aqueous [Zr(OH)4(H2O)2], distorted octahedral, singlet by B3LYP-D4/C-PCM with no outer waters -> min. bond length (Zr-OH) 2.015 Å, longest Zr–O(hydroxo) distance 2.061 Å, d_min(Zr–OH2) 2.362 Å, d_max(Zr–OH2) 2.386 Å